Simulation summary

With r²SCAN, we obtain for the 13 O atoms (those within 4 Å of the defect) at interstitial H (charge -1; as H on metal; nearest metals Ga at 1.7 Å, Ga at 1.9 Å, In at 3.3 Å, Ga at 3.4 Å and Ga at 3.4 Å) in a-In-Ga-O (cation ratio In:Ga = 1:2) (remark: not checked against measurements; a learned potential made the glass; usually not the lowest form at this charge; without the cell's charged background, about 0.2 eV higher per unit of positive charge) a mean initial-state O 1s binding-energy shift (relative to the same atoms without the defect) of -0.19 eV.

With LDA on r2SCAN+rVV10 geometries, we obtain for polar o-phase (Pca21) Hf0.5Zr0.5O2(001) with RuAl(110) top and bottom contacts shorted together (8 cation planes thick, ordered alloy, CsCl-type RuAl strained to fit the film, abrupt single-domain model, polarization counted from cubic fluorite, with 1/2 N added for each outermost cation at its top interface) (remark: not checked against measurements; such voltages were far off in lab checks, mostly with the wrong sign) a built-in voltage (top electron barrier minus bottom, at zero displacement field) of -0.05 V.

Calculations on aqueous [Co(C2H6NO)(H2O)4]²⁺ (octahedral, singlet, ligand bound by 1 alcohol O and 1 amine N; ligand, in any protonation state: ethanolamine) with B3LYP-D4/C-PCM with no outer waters yield a O-H bond length of the most positive H of 0.974 Å, a zero-point energy of 511.3 kJ/mol and a coordination number of Co of 6.

With HSE, we obtain for an arsenic-on-nitrogen substitution paired with an arsenic-on-nitrogen substitution in hexagonal gallium nitride (charge +1, spin 1/2, about Cs symmetry, nucleus: Ga with 3 N at 1.92 to 1.93 Å and 1 As at 2.29 Å, 2.29 Å from the atom with the most spin, mean of 2 alike) (remark: the isotropic part lacks core polarization) a principal ⁶⁹Ga hyperfine value (smallest in size) of -23.2 MHz, a principal ⁶⁹Ga hyperfine value (middle in size) of -24.4 MHz and a principal ⁶⁹Ga hyperfine value (largest in size) of -27.0 MHz.

Calculations on gaseous YCp2Br (name: bromobis(cyclopentadienyl)yttrium) with binary-encounter-Bethe (BEB) theory on G0W0 levels//ωB97X-D3(BJ) (remark: not checked against measurements) yield a total electron-impact ionization cross section at 10 eV of 0.802 Å², a total electron-impact ionization cross section at 12 eV of 3.30 Å², a total electron-impact ionization cross section at 15 eV of 7.53 Å², a total electron-impact ionization cross section at 20 eV of 14.7 Å², a total electron-impact ionization cross section at 30 eV of 24.5 Å² and a total electron-impact ionization cross section at 50 eV of 31.9 Å².

With HSE, we obtain for a hafnium-on-zirconium substitution paired with a carbon-on-oxygen substitution in monoclinic zirconium dioxide in P21/c, #14 (charge +1, spin 1/2, on the O site with 3 Zr at a mean 2.09 Å, about C1 symmetry, nucleus: O with 2 Zr at 2.06 to 2.11 Å and 1 Hf at 2.08 Å, 2.77 Å from the atom with the most spin) a net p spin on the atom (in its PAW sphere) of 0.018 electrons.

Calculations on the reaction HCHO* → CH2* + O* on Ru(0001) precovered with 1.3 hfac per nm² (1.59 nm² cell, hfac: hexafluoroacetylacetonate) with optB88-vdW//rev-vdW-DF2 (remark: not checked against measurements) yield a reaction energy (each species adsorbed separately) of -1.14 eV.

Calculations on Be-doped InAlP2 (P-4m2, 1.4×10²¹ cm⁻³, 12.5% of In sites substituted) (ordered alloy, periodically repeated neutral dopants, lattice constants fixed at the undoped r2SCAN values, no SOC) with LAK on r2SCAN geometries (remark: not checked against measurements) yield a shift of the valence band edge on doping (aligned at the host's cores) of 0.093 eV, a spectral weight kept by the valence band edge of 96 %, a share of the valence band edge on Be of 1.1 %, a shift of the conduction band edge on doping (aligned at the host's cores) of 0.109 eV, a spectral weight kept by the conduction band edge of 98 % and a share of the conduction band edge on Be of 2.5 %.

With optB86b-vdW, we obtain for AbC BaC-stacked SnSSe on PtSe2, with SnSSe ordered S-Sn-Se from the bottom (anion positions in capital letters, lowest plane first, strained to remove the lattice mismatch) (remark: not checked against measurements; sensitive to the choice of valence shells) an energy relative to AbC AcB stacking of -11.71 meV per unit cell and an interlayer spacing between the facing atomic planes of 2.901 Å.

Calculations on the reaction Ge-S + NH3 → Ge-NH2 + H-S of one molecule with one Ge-S bond in amorphous GeS2 (at one 2.23 Å bond picked as typical, with the attacked Ge bonded to 4 S, and the leaving S to 2 Ge at an angle of 109° to the bond, before the molecule comes) with r2SCAN+rVV10 (remark: a learned potential made the glass) yield a Bader charge of the attacked Ge of 1.39 e and a Bader charge of the leaving S of -0.69 e.

Calculations on the hydrogen–oxygen-vacancy complex in the vicinity of the Si(001)–SiO2 interface (1.1 angstroms inside the SiO2 (amorphous) from interface 1) with HSE (remark: one site in one model; the passivant doesn't stay bonded at the defect) yield a net spin moment (charge state +3) of 0.00 μB, a length of the H atom's shortest bond, to O (charge state +3) of 0.979 Å and an intrinsic atomic orbital (IAO) charge of the H atom (charge state +3) of 0.42 e.

Calculations on nitrogen at an interstitial site paired with a tantalum-on-hafnium substitution in m-hafnia (charge -3, spin 1/2, about C1 symmetry, nucleus: O with 1 Ta at 2.00 Å and 2 Hf at 2.03 Å, 2.0 Å from the atom with the most spin) with r2SCAN on HSE06 geometries (remark: in a test radical the isotropic part was over 25% off the all-electron value) yield an isotropic ¹⁷O hyperfine coupling a of -4.56 MHz and an axial ¹⁷O hyperfine coupling b (A∥ = a + 2b) of -3.49 MHz.